Computed values

* SrNi4In2 (space group I4/mcm), (1 0 0) surface plane, 7.8 Å thick: HSE06 hybrid DFT theoretical bandgap energy 0.00 eV
* ordered Cu2GeSe0.5S2.5 (space group P1): TM (remark: doubtful: it includes the strain energy of another functional's geometry) enthalpy of mixing ΔH_mix from the Cc end members Cu2GeSe3 and Cu2GeS3 7.154 meV per atom
* PdCuZnAl (space group F-43m): r2SCAN meta-GGA a-axis lattice constant 5.991 Å, density 8.101 g/cm³, mean nearest-neighbour distance 2.594 Å, separation of the closest pair of atoms 2.594 Å
* Hf2TiPd4As4 (space group P1), Zr substituting for Hf (15-fold site), 1 in 6: optB86b-vdW (remark: doubtful: it includes the strain energy of another functional's geometry) substitutional energy -0.29 eV